Simulation summary

We ran r2SCAN on Ca2SiS4 in Pnma and found that its strongest Raman line is 398 cm-1, its strongest Raman line percent of area is 39, its strongest Raman line efficiency is 200 ×10⁻⁹ per cm per sr, its total Raman efficiency is 510 ×10⁻⁹ per cm per sr and its mean electronic permittivity is 4.08. When Ba3SrCa2W2O12 in P1 (at 300 K) is calculated with r2SCAN, the lattice thermal conductivity (a) is 1.1 W/(m K), the lattice thermal conductivity (b) is 1.1 W/(m K) and the lattice thermal conductivity (c) is 1.1 W/(m K). When Sr2GeO4 in Fddd is calculated with r2SCAN, the highest polar longitudinal frequency is 770 cm-1. When InAl2As3 in Cc (at 600 K) is calculated with r²SCAN+rVV10, the frequency below which heat is carried (50%) is 40 cm-1 and the frequency below which heat is carried (90%) is 109 cm-1. When electron carriers in IrBiAs in P2_1/c is calculated with HSE06 + SOC, the highest power factor over relaxation time (with a coefficient of at least 100 microvolt per K, 300 K) is 4.6 ×10¹⁰ W/(m K² s) and the highest power factor over relaxation time (with a coefficient of at least 100 microvolt per K, 600 K) is 17 ×10¹⁰ W/(m K² s). We ran r2SCAN on half-Heusler MnNiSb in F-43m and found that its mean phonon frequency (Mn) is 171 cm-1, its mean phonon frequency (Ni) is 196 cm-1 and its mean phonon frequency (Sb) is 141 cm-1. We ran r2SCAN on CuBe2GaSe4 in I-42m and found that its highest phonon frequency is 537 cm-1, its highest longitudinal phonon frequency at gamma is 537 cm-1, its mean phonon frequency is 233 cm-1, its Debye temperature of the mean phonon frequency is 447 K, its widest phonon gap is 103 cm-1 and its zero point energy is 43.4 meV/atom. When electron carriers in Ba2Cu2ThS5 in C2/m is calculated with r²SCAN + SOC (remark: The undoped crystal's own electrons and holes change the coefficient by 10 μV/K or more up to 10¹⁸ per cm³ at 900 K, and the second set's often at heavier doping and lower temperature too. Those values hang on the gap, and on giving electrons and holes the same relaxation time. r2SCAN usually makes a gap too narrow. HSE06 gives these bands a gap of 1.72 eV), the Seebeck coefficient at 300 K (doping 1e+18 per cm³) is -440 μV/K, the Seebeck coefficient at 300 K (doping 1e+19 per cm³) is -247 μV/K, the Seebeck coefficient at 300 K (doping 1e+20 per cm³) is -90 μV/K and the Seebeck coefficient at 300 K (doping 1e+21 per cm³) is -18 μV/K. When PbNi(SeO3)2 in Cmc2_1 is calculated with r²SCAN+U and HSE06, the static dielectric constant is 16.6. When Sb4O5Br2 in P21/c is calculated with r2SCAN, the electronic permittivity is 4.96, the ionic permittivity is 21.5, the refractive index is 2.23, the birefringence is 0.118, the reflectance below the gap is 0.145 and the electronic polarisability is 31.7 Å³ per formula unit. We ran HSE06 + SOC on electrons in Sr4Al6O12Se in I-43m and found that its Seebeck coefficient at 300 K (doping 1e+18 per cm³) is -380 μV/K, its Seebeck coefficient at 300 K (doping 1e+19 per cm³) is -191 μV/K and its Seebeck coefficient at 300 K (doping 1e+20 per cm³) is -58 μV/K. When electrons in orthorhombic AgTaO3 in Cmcm is calculated with HSE06 + SOC, the Seebeck coefficient at 300 K (doping 1e+18 per cm³) is -510 μV/K, the Seebeck coefficient at 300 K (doping 1e+19 per cm³) is -319 μV/K, the Seebeck coefficient at 300 K (doping 1e+20 per cm³) is -168 μV/K and the Seebeck coefficient at 300 K (doping 1e+21 per cm³) is -65 μV/K. We ran r2SCAN on NdNiSi2 in Cmcm and found that its resistivity at 300 K (a) is 18 μΩ cm, its resistivity at 300 K (b) is 34 μΩ cm and its resistivity at 300 K (c) is 16 μΩ cm. When free holes in C4H6ClLiN2 in Pca2_1 is calculated with r²SCAN + SOC, the Seebeck coefficient at 900 K (doping 1e+18 per cm³) is 753 μV/K, the Seebeck coefficient at 900 K (doping 1e+19 per cm³) is 554 μV/K, the Seebeck coefficient at 900 K (doping 1e+20 per cm³) is 355 μV/K and the Seebeck coefficient at 900 K (doping 1e+21 per cm³) is 145 μV/K. We ran r2SCAN on TaIrGa in P-62m and found that its plasma energy (a) is 2.3 eV and its plasma energy (c) is 4.5 eV. When SmOBr in P4/nmm is calculated with r²SCAN and r²SCAN+rVV10, the static dielectric constant is 11.7.